DFT results

OSG network (SiCOH) of composition Si32C16O48H32 whose bridging units are 25% CH2, one CO2 molecule, bottleneck aperture in one simulation box, ringed by 8 Si and 8 O atoms, centered 2.13 Å from the closest atom of the empty glass, 2.10 Å O-to-H closest contact
functional: transition-state theory on r²SCAN+rVV10
remark: not checked against measurements; the glass is a bond-switching model; may hold only below about 10^4 Pa; uncertain by an order of magnitude or more; a real film may be far more permeable
decadic logarithm of the gas permeability coefficient in mol·m⁻¹·s⁻¹·Pa⁻¹ for that cell at infinite dilution and 25 °C: -17.3